Simulation summary

At the r²SCAN level, a H–Y defect pair (H_{i}–Y_{Hf}) in HfSiO4 (I41/amd) (charge 0, C1 symmetry, atom: the defect's H, with 1 O and 1 Y as neighbours) shows a valence angle ∠(O–H–Y) of 67 °, a H···O distance to the nearest acceptor that the O–H bond points toward of 1.91 Å, an O···O distance to the nearest acceptor that the O–H bond points toward of 2.88 Å and an O-H···O angle to the nearest acceptor that the O-H bond points toward of 163 °.